DFT results

When a Fe(Cr) center in hafnium chromium nitride Hf₂CrN₃ in P-3m1 (1-in-8 replacement) is calculated with r2SCAN, the substitutional energy is 0.8 eV.
When a (100)-oriented surface of titanium iridium silicide Ti₂IrSi₂ in P4/mbm (6.1 Å thick) is calculated with r2SCAN, the surface energy σ is 2.3 J/m².
When intermetallic Mg₃WRh₄(100) surface in I4/mmm (8.7 Å thick) is calculated with r2SCAN, the surface energy σ is 1.9 J/m².
We ran PET-OMAD-S (machine-learned potential) on ordered InAs₀.₅Sb₀.₅ in I-42d and found that its isotropic shear modulus μ (Hill approximation) is 21.90 GPa, its E_VRH is 56.81 GPa, its elastic stiffness constant C11 is 65.22 GPa, its elastic stiffness constant C12 is 37.67 GPa, its elastic stiffness constant C13 is 37.25 GPa and its elastic stiffness constant C33 is 65.09 GPa.
We ran r2SCAN on a (010)-oriented surface of vanadium indium fluoride VInF₃ in C2/m (8.0 Å thick) and found that its magnetic moment per atom is 0.5 μ_B/atom.
When a 2D slab of CuGeO₃ in C2/m (number of layers: 1) is calculated with r2SCAN+D3(BJ) (remark: not the ground state), the energy of cleavage is 0.5 J/m².
We ran HSE12 on a Ca(Pd) center (4-fold site) in palladium silicide Pd₂Si in P31m (1-in-18 replacement) and found that its DOS near E_F (about ±0.4 eV) is 0.179 states/eV per atom.
When Zn₂Se₃O in Pn-3m is calculated with revTPSS, the DOS near E_F (about ±0.4 eV) is 0.661 states/eV per atom.